Computed values

Crystal & Symmetry & Case & Method & Remark & Result \\
\hline
orthorhombic PtSi & Pnma & - & SCAN & - & density of states N(E) averaged over approximately EF ± 0.2 eV 0.229 states/eV per atom \\
GaB2P3 & Cmc21 & +1.2% biaxial strain in the (100) plane & GGA-PBEsol & - & cell volume per atom 14.5 Å3/atom \\
orthorhombic CaTi2O5 & Cmcm & - & HSE06 hybrid DFT & - & calculated Eg^dir 4.666 eV \\
MnFeCo2 & P4/mmm & - & GGA-PBE & - & lowest zone-center optical phonon frequency (negative if imaginary) 198.0 1/cm \\
orthorhombic Sc2SnO5 & Pnma & - & GGA-PBEsol & - & calculated Eg^dir 3.031 eV \\
trigonal TiWS3Se & P3m1 & - & vdW-DF-cx & - & DOS at EF 0.339 states/eV per atom \\
Ga2AlP2As & P3m1 & -2% uniaxial strain along [1-100] & GGA-PBEsol & - & cell volume per atom 20.8 Å3/atom \\
ordered TiS0.5Se1.5 & - & sheet, at the lattice parameters of Sn2SSe3 & RPBE & - & ionisation energy 5.78 eV \\
monoclinic GeSi2O6 & C2 & - & GGA-PBE & - & ρ_calc 3.043 g/cm3; average nearest-neighbor distance ⟨dNN⟩ 1.645 Å; a 8.806 Å; b-axis lattice constant 4.999 Å; cell length c 5.573 Å; cell angle beta (conventional cell) 90.66 degrees \\
Ca3Zn4As4 & Immm & - & MACE-MPA-0 (machine-learned potential) & without LO-TO splitting & highest phonon wavenumber at q = 0 (without LO–TO splitting) 239 1/cm \\
trigonal ordered TiMoSe0.5Te3.5 & P3m1 & - & optB86b-vdW & - & density of states N(E) averaged over approximately EF ± 0.4 eV 0.469 states/eV per atom \\
tetragonal LaVO4 & I41/amd & (100) in-plane biaxial strain of +1% & GGA-PBEsol & - & average electron effective mass 1.20 m0 \\